First-principles data

Crystal, Space group, Case, Theory, Remark, Result
α-cristobalite SiO2(101) with 4.9 single silanols per nm², -, "band of the antisymmetric Ru-C stretch of CH bonded to two C and Ru (one mode per cell) at the reacting site after the step O-H* + Ru(EtCp)(dmpd) → O-Ru(EtCp)* + Hdmpd (dmpd = 2,4-dimethylpentadienyl), 1.6 nm² cell", GGA-PBEsol, "not checked against measurements; the product may have lower forms; rough, from few k-points", total in-plane IR intensity per cell (both components added) 1.2 km/mol
Cl/In0.5Ga0.5As(110) with 11.0 Cl atoms nm⁻² adsorbed on the originally clean surface, -, "reaction HCl(g) → Cl(surface) + 1/2 H2(g), 1.46 nm² supercell", r²SCAN+rVV10, "this method missed its lab check on metals; a rebuilt layer, which a real surface needn't reach; the alloy is an ordered stand-in", "integral reaction energy at this coverage, averaged from zero coverage -0.76 eV"
adsorbed N2O on Ir(111) with preadsorbed CO at 7.8 per nm², -, supercell area of 1.03 nm², r²SCAN+rVV10//rev-vdW-DF2, "the same calculation in rev-vdW-DF2 missed its lab check on clean surfaces; the layer rearranges into a higher form than its reference, and a lower one may exist", ΔE_ads (negative for stable adsorption) -0.42 eV; weakening of adsorption relative to the clean surface (positive if weaker) 0.32 eV
a-InZnO (In:Zn = 5:1), -, "O atom (bonded to 4 In; 2.96 Å from the defect) at an O vacancy (charge 0; the missing O was bonded to 3 In and 1 Zn; nearest metals In at 2.0 Å, In at 2.2 Å, In at 2.5 Å, Zn at 3.3 Å and In at 3.5 Å)", r2SCAN meta-GGA, such values missed their lab check; a learned potential made the glass; it may ionize in a larger cell, C_Q (e²qQ/h) of ¹⁷O -2.73 MHz; electric-field-gradient (EFG) asymmetry η 0.41
"a 2-atom Sb cluster on bare Ge(100), with buckled dimers (p(2×2))", -, lowest heaped or upright form, r²SCAN+rVV10, -, "shortest Sb-Sb internuclear distance in the cluster 2.52 angstrom; shortest bond length to surface Ge 2.74 angstrom; cluster charge by Bader (QTAIM) partitioning 0.00 e; total Hirshfeld spin moment of the cluster 0.0 μ_B; adhesion energy of the cluster to the support, without cluster relaxation energy (positive = attractive) 0.97 eV"
F-43m AlP with [C_P] = 1.5×10²¹ cm⁻³ (6.25% of P sites), -, "neutral dopants in a periodic supercell, undoped r2SCAN lattice parameters, without SOC", r2SCAN meta-GGA, not checked against measurements, impurity potential seen by holes 0.16 eV from EV at a crystal momentum transfer of 0.81 Å⁻¹ (rms matrix element × V_cell) 25 eV Å³
the reaction H2* → 2 H* on Si-terminated C54-TiSi2(111) precovered with 10.3 Cl per nm², -, 1.36 nm² cell, harmonic transition-state theory on rev-vdW-DF2, "this method missed its lab check on clean surfaces' barriers; the surface itself rearranges; the layer rearranges into a lower form than its reference; an adsorbed state may be short-lived; the layer has a lower arrangement that the search missed; the barrier may be far too high, as the path may not begin at the reactant's lowest pose; counts from the reactant's rearranged layer; the top may be too high, as its layer is in a higher form than the reactant's; may include a further rebuilding of the surface", lg(k_fwd/s⁻¹) at 200 °C 5.5; lg(k_fwd/s⁻¹) at 300 °C 6.2; lg(k_fwd/s⁻¹) at 400 °C 6.7
an O vacancy holding one H in amorphous Ga-Zn oxide (Ga:Zn = 5:1), -, "Fermi level at the conduction band minimum, against ½O2 and ½H2", HSE06 hybrid DFT, a learned potential made the glass; not checked against measurements; at some sites another trap is over 1 eV lower, "formation energy standard deviation among defect sites, charge -1 0.42 eV"
"wz-AlN:Mg,Sn with 16.7% Mg and 16.7% Sn as percentages of all cation sites", -, "zero pressure, single Al32Mg8Sn8N48 SQS realization, uniform (no nucleation or domain walls) switching through the layered hexagonal structure", GGA-PBEsol, not checked against measurements, "energy barrier to polarisation reversal, ΔEb 196.1 meV per formula unit; energy of the polarization-reversed state with respect to the starting state, for a fixed dopant arrangement -6.4 meV per formula unit; ½ΔP on switching, c-axis component 125.9 μC/cm²"
3C-SiC, F-43m, "Fe atom occupying a Si lattice site, 3C polytype, charge -1, spin 5/2, about Td symmetry, nucleus: C with 3 Si at 1.85 Å and 1 Fe at 2.00 Å, 2.0 Å from the atom with the most spin, mean of 4 alike", PBEsol on HSE06 geometries, -, ¹³C Fermi contact term a 0.32 MHz; anisotropic ¹³C HFC A_aniso (A∥ = A_iso + 2A_aniso) 2.79 MHz; integrated spin magnetization in the atom's Voronoi volume 0.178 electrons
freestanding (111)-oriented cubic Fm-3m HfO2 thin film with a thickness of 5 cation layers, -, 4 H2O adsorbed on each surface per 44 Å² cell, r²SCAN+rVV10, "not checked against measurements; the film left that phase as it relaxed, and what it became depends on the search", "percentage change from bulk in the separation of cation layers 1 and 2 (labelled from the surface inwards, mean of upper and lower faces) 4.6 %; percentage change from bulk in the separation of cation layers 2 and 3 (labelled from the surface inwards, mean of upper and lower faces) 3.5 %"
amorphous indium gallium zinc oxide with an atomic ratio of In:Ga:Zn = 1:3:2, -, "O atom (of a hydroxyl; neighbours Ga at 1.88 Å (which has 5 O), Zn at 1.96 Å (4 O); H at 1.002 Å; 1.0 Å from the defect) at interstitial H (charge +1; as a hydroxyl; nearest metals Zn at 2.3 Å, Ga at 2.3 Å, Zn at 2.8 Å, Ga at 2.9 Å and Ga at 3.0 Å), 1 eV line broadening, absolute energy scale set by the measured peak of ZnO", LAK with a full core hole on r²SCAN geometries, such values missed their lab check; a learned potential made the glass; includes a lasting rearrangement of the glass, O K-edge XANES onset energy at σ = 0.25 Mb 534.07 eV; center of mass of the O K-edge XAS spectrum between 528 and 548 eV 539.36 eV; photon energy at the only peak of the oxygen K-edge X-ray absorption spectrum 538.9 eV
β-Si3N4(0001) with 6.0 NH2 and 6.0 NH per nm², -, "band of the antisymmetric deformation of CH3 bonded to C (mixed with the bend of CH bonded to two C and Ru; 3 modes per cell) at the reacting site after the step N-H* + Ru(EtCp)(dmpd) → N-Ru(EtCp)* + Hdmpd (dmpd = 2,4-dimethylpentadienyl), 1.5 nm² cell", r²SCAN+rVV10, the product may have lower forms, relative weight of the specified vibration in the band 51 %
amorphous In-Ga oxide (In:Ga = 2:1), -, "O atom (bonded to 2 In and 1 Ga; 3.77 Å from the defect) at an O vacancy (charge 0; the missing O was bonded to 2 In and 2 Ga; nearest metals Ga at 1.6 Å, Ga at 1.7 Å, In at 2.6 Å, In at 2.8 Å and Ga at 3.4 Å)", LAK on r²SCAN geometries, such values missed their lab check; a learned potential made the glass; includes a lasting rearrangement of the glass, C_Q (e²qQ/h) of ¹⁷O 4.81 MHz
a-GaZnO (Ga:Zn = 1:5), -, "O atom (neighbours Zn at 1.98 Å (which has 4 O), Zn at 2.02 Å (4 O), Zn at 2.10 Å (3 O), Zn at 2.16 Å (4 O), Zn at 2.30 Å (4 O); 2.86 Å from the defect) at an O vacancy (charge 0; the missing O was bonded to 4 Zn; nearest metals Zn at 1.5 Å, Zn at 1.5 Å, Zn at 1.9 Å, Zn at 2.4 Å and Zn at 3.4 Å), 1 eV line broadening, absolute energy scale set by the measured peak of ZnO", LAK with a full core hole on r²SCAN geometries, not checked against measurements; a learned potential made the glass, "O K-edge XANES peak height (absolute cross section, peak 1 of 4) 0.87 Mb; O K-edge absorption cross section at the 2nd of 4 peaks 0.89 Mb; O K-edge absorption cross section at the 3rd of 4 peaks 0.45 Mb; O K-edge absorption cross section at the 4th of 4 peaks 0.34 Mb"
"initially bare Ag(111), after adsorbing 10.4 O per nm²", -, "reaction H2O(g) → O(surface) + H2(g), 0.86 nm² cell", rev-vdW-DF2//r²SCAN+rVV10, "r2SCAN+rVV10 missed its lab check; a rebuilt layer, which a real surface needn't reach", "integral reaction energy at this coverage, averaged from zero coverage 1.98 eV"
H-covered AlN(0001)-2×2 with N adatoms, -, "reaction GeH4(g) + H* → GeH3* + H2(g) (exchange with a surface group; the molecule's H atom bonds to the surface group's H atom, and the rest of the molecule stays on the surface) at a surface N adatom, 1.00 nm² cell", rev-vdW-DF2//r²SCAN+rVV10, not checked against measurements, "adsorption energy before reaction, E(adsorbed) − E(separated) -0.22 eV"
interstitial O near the interface of amorphous Al2O3 on bixbyite In2O3(001), -, "0.4 Å into the amorphous Al2O3 from interface 2, bonded to 2 Al + 1 In at charge +2, bonded to 4 Al at charge -2, Fermi level at the VBM of bixbyite In2O3, against O2 molecules", HSE06 hybrid DFT, one site in one model; the defect moves or rebonds away from this site; a lower state of another sort isn't counted; not checked against measurements, defect formation energy in charge state +2 -0.27 eV
diamond cubic Si, Fd-3m, "Te on Si's site next to Zn on Si's site, charge +1, spin 1/2, about Cs symmetry, nucleus: Si with 1 Zn at 2.32 Å and 3 Si at 2.34 Å, 4.04 Å from the atom with the most spin", HSE06 hybrid DFT, "probably depends on the cell's size; rough, as it's sensitive to the k-mesh; the isotropic part lacks core polarization", weakest principal silicon-29 hyperfine coupling 7.76 MHz; ²⁹Si hyperfine parameter A2 (principal values ordered by magnitude) 11.1 MHz; ²⁹Si principal hyperfine coupling constant of largest magnitude 11.9 MHz
"H_O defect, a single H in place of O, in a-SnO2", -, mean across sites, DD-PBE0, "a learned potential made the glass; not checked against measurements; leaves out levels buried in the valence band, so may be too shallow; some of its traps are shallow in r2SCAN, and may ionise in a larger cell", "EKS − E_CBM for the filled defect level, q = -1 -1.36 eV"
the reaction CH3CH2I* → CH2CH2I* + H* on Rh(111) precovered with 9.9 CO per nm², -, 1.01 nm² cell, optB88-vdW//rev-vdW-DF2, the same calculation in rev-vdW-DF2 missed its lab check on clean surfaces' barriers, "activation energy from the adsorbed reactant 1.46 eV; Ea of the reverse step, with the products adsorbed apart as the reference 0.51 eV; apparent activation barrier, referenced to the gas-phase reactant 0.53 eV; ΔETS relative to the clean surface (gas-phase reference for both) 1.65 eV"
CpHf(NMe2)3/W(110) (clean surface), -, "molecular adsorption, coverage 0.88 nm⁻²", vdW-DF2, "the same calculation in r2SCAN+rVV10 missed its lab check; partly dissociated, with a bond stretched by over 18%", binding energy to the surface (negative if bound) -1.70 eV
P6₃mc phase of InN with 1.39% of its nitrogen atoms replaced by oxygen (4.5×10²⁰ cm⁻³), -, "neutral dopants in a periodic supercell, undoped r2SCAN lattice parameters, without SOC", TASK on r²SCAN geometries, not checked against measurements, penetration of the Fermi level into the conduction band of the impurity-free host with as many electrons in a uniform positive background 1.181 eV
alpha-Al2O3, R-3c, "Ta on Al's site, charge -3, spin 1/2, about C1 symmetry, nucleus: Al with 3 O at 1.83 to 1.93 Å, 2.54 Å from the atom with the most spin", DD-PBE0 on HSE06 geometries, this charge is never the stable one; the isotropic part lacks core polarization, isotropic ²⁷Al HFCC -20.3 MHz; ²⁷Al dipolar hyperfine coupling b (A∥ = a_iso + 2b) 4.48 MHz
In at the coincidence interface of Cu(111) with two sheets of graphene, -, "one solute atom per 0.66 nm², matched at 12:13 surface cells, rotated by 16.1°, graphene strained by -1.5% and -1.5%", RPBE+D4, "the same calculation in r2SCAN missed its lab check; an idealized interface, with no sites tried inside the graphene; its dispersion energy is unsure; its electronic state is unsure", "Rice-Wang ΔW_sep per solute, solute retained on the cleaved Cu surface (< 0 embrittling) -0.30 eV"
the gas-phase reaction ZrCpBr3 → ZrCpBr2 + Br, -, -, a collision-limit estimate on PBE0-D3(BJ), not checked against measurements, log10 of an upper bound on the high-pressure rate constant in s⁻¹ at 200 °C -25.9; log10 of an upper bound on the high-pressure rate constant in s⁻¹ at 300 °C -18.4; log10 of an upper bound on the high-pressure rate constant in s⁻¹ at 400 °C -13.2
a-Ga2O3, -, "Ga atom (neighbours O at 1.85, 1.87 and 1.87 Å; nearest metal Ga at 2.66 Å; 1.19 Å from the defect) with the most spin in its sphere at an O vacancy with one H 3.0 Å away (charge 0; as H on metal; the missing O was bonded to 3 Ga; the metals nearest to the vacant site are Ga at 1.2 Å, Ga at 1.8 Å, Ga at 2.5 Å, Ga at 3.1 Å and Ga at 3.2 Å)", HSE06 on r²SCAN geometries, a learned potential made the glass; this form is never the stable one in HSE06, s-orbital spin population in the atom's PAW sphere 0.121 electrons; p-orbital spin population in the atom's PAW sphere 0.129 electrons; on-site d spin population (PAW sphere) 0.011 electrons
a-InZnO (In:Zn = 1:2), -, "O atom (bonded to 2 In and 2 Zn; 2.72 Å from the defect) at an O vacancy holding one H (charge +1; as H on metal; the missing O was bonded to 1 In and 3 Zn; nearest metals Zn at 1.7 Å, Zn at 2.0 Å, Zn at 2.3 Å, In at 2.8 Å and In at 3.1 Å)", LAK on r²SCAN geometries, such values missed their lab check; a learned potential made the glass; includes a lasting rearrangement of the glass, C_Q (e²qQ/h) of ¹⁷O 2.47 MHz
SiH3SiH2SiH2 adsorbed on the Si-terminated HfSi(210) surface (b < c < a), -, -, RPBE//rev-vdW-DF2, the same calculation in rev-vdW-DF2 missed its lab check; an adsorbate has partly split, formation energy referenced to gas-phase SiH4 and H2 -0.99 eV
formation of Mo(GeH2Cl)Cl4 from MoCl5 and GeH2 via gas-phase insertion, -, -, ωB97X-D3(BJ), -, length of the reacting Mo–Cl bond in the first reactant 2.28 angstrom; Mo–Cl Mayer bond order in the first reactant (reacting bond) 1.13; first reactant's Hirshfeld charge on molybdenum 0.65 e
adsorbed CH3OH on Mo(110) with preadsorbed CH2CHCHCH2 at 1.8 per nm², -, supercell area of 1.12 nm², rev-vdW-DF2, the layer has a lower arrangement that the search missed, "shortest interfacial O–Mo bond, adsorbate O to surface Mo 2.31 angstrom; carbon–hydrogen bond length in the adsorbate 1.10 angstrom; carbon–oxygen bond length in the adsorbate 1.45 angstrom; oxygen–hydrogen bond length in the adsorbate 0.99 angstrom"
aqueous etching of the Ge-O bond in a Ge(GeH3)2(OH)-OGeH3 cluster modelling native germanium oxide by anionic HF2⁻, -, "3 additional explicit water molecules, 1 M etchant, associative mechanism", PBE0-D3(BJ)/SMD//B3LYP-D4, this method missed its lab check, "free energy of activation ΔG_act (25 °C, max. rise from reactants or any prior minimum) 47.5 kJ mol⁻¹; per-bond log10 TST rate (rate in s⁻¹) for 1 M etchant at T = 25 °C 4.5"